| Formula | Case | Theory | Remark | ΔE_B(Ga 2p) with respect to the pristine-film Ga average [eV] |
|---|---|---|---|---|
| a-InGaZnO₄ (low density, 5.24 g/cc) | Ga atom (neighbours O at 1.81, 1.83, 1.87 and 1.87 Å; nearest metal Ga at 3.04 Å), quenched, defect-free, sample ID 5 | r²SCAN ΔSCF | not checked against measurements; a learned potential made the glass | 0.19 |